Calculated properties

Within PBEsol, Sn3PbF12 (P4/mmm) (remark: doubtful: the cell and its end members may not have kept one structure) is found to have an alloy formation enthalpy from the Fm$\bar{3}$m parent compounds SnF$_3$ and PbF$_3$ of -12.21 meV/atom.